1. wurtzite gallium nitride, (Fe_Ga + P_N) complex, charge 0, spin 5/2, about C3v symmetry, nucleus: Ga with 3 N at 1.93 to 1.94 Å and 1 P at 2.22 Å, 3.69 Å from the atom with the most spin, mean of 3 alike: DD-PBE0 on HSE06 geometries e²qQ/h for ⁶⁹Ga 2.58 MHz, integrated spin magnetization in the atom's Voronoi volume 0.022 electrons